Simulation summary

Within r2SCAN meta-GGA, cubic Laves phase Os2U is found to have a Fermi speed of 2.02 10⁵ m/s. IrSrH7 [No. 63] was studied in r²SCAN+rVV10, where its magnetic moment equals 0.00 μB/atom. Within HSE06 hybrid DFT, ZrZnCu2Te4 [No. 111] is found to have a calculated E_g^dir of 2.32 eV. SnCuNd3S7 [No. 173] was studied in r2SCAN meta-GGA, where its hydrostatic piezoelectric coefficient d_h equals 24.9 pC/N, its minimum principal piezoelectric strain coefficient for a field along the polar axis equals -31.6 pC/N, its max. piezoelectric shear coefficient d_shear equals 93.0 pC/N and its maximum thickness-shear electromechanical coupling coefficient k² equals 26.4 %. Within r2SCAN meta-GGA, CaZnAsI [P-3m1] is found to have a DOS effective mass of electrons m_de of 0.46 m_0, a smallest principal value of the conduction-band effective mass tensor of 0.11 m_0, an interband spacing to the next-higher band at the electron band edge of 1.20 eV, a valence-band DOS effective mass of 1.72 m_0, a smallest principal effective mass of holes of 0.49 m_0 and an effective hole mass m_h* along the direction of largest mass of 36.63 m_0. Within HSE06+D3, Zn2P2Se6 [No. 163] is found to have a calculated E_g^dir of 2.59 eV, a density of 5.13 g/cm3 and an energy relative to competing phases of -33 meV atom⁻¹. Within r2SCAN meta-GGA, SnSbTe [P4/nmm] is found to have a volume of 31.5 Å³/atom. Sn2Tl2Po3 [No. 166] was studied in vdW-DF-cx, where its density equals 8.82 g/cm3, its energy relative to competing phases equals 42 meV atom⁻¹ and its N(E_F) equals 0.01 per eV per atom. Within r²SCAN+rVV10, PdK2H3 [No. 71] is found to have a highest Drude plasma frequency along any direction of 5.36 eV and a ħω_p,max − ħω_p,min of 4.34 eV. Within PBEsol, with the gap widened to HSE06's, Au3CsS2 [No. 164] (carriers: holes) is found to have an ε_∞ (scissor-corrected to the HSE06 gap) of 5.5 and a static relative permittivity ε_r with the bandgap opened to match HSE06 of 8.3. ZnRb2GeSe4 [No. 4] was studied in r²SCAN+rVV10, where its calculated E_g^dir equals 2.26 eV. NbNaCs2S4 [No. 121] was studied in r²SCAN+rVV10, where its lowest optical phonon frequency at Γ equals 35 1/cm, its highest optical phonon frequency for q → 0 including the nonanalytic term equals 451 1/cm and its average frequency of the IR-active modes equals 56 1/cm.